Calculated properties

r²SCAN on HSE06 geometries predicts that a substitutional Y atom in cubic diamond (C) (charge +2, spin 3/2, about C3v symmetry, nucleus: C with 4 C at 1.51 to 1.57 Å and 1 Y at 2.39 Å, 1.51 Å from the atom with the most spin, mean of 3 alike) (remark: the ground state is unsure; in a test radical the isotropic part was over 25% off the all-electron value) has a ¹³C Fermi contact term a of -3.70 MHz and an axial component b of the carbon-13 hyperfine tensor (A∥ = a + 2b) of 0.88 MHz.
DD-PBE0 on HSE06 geometries predicts that Mg on Si's site in 3C-SiC (F-43m) (3C polytype, charge 0, spin 1, about C3v symmetry, nucleus: C with 4 Si at 1.88 to 1.89 Å, 2.92 Å from the atom with the most spin, mean of 3 alike) has a ¹³C Fermi contact term a of 3.41 MHz, an axial component b of the carbon-13 hyperfine tensor (A∥ = a + 2b) of 2.14 MHz and a Voronoi atomic spin population ρ of 0.037 electrons.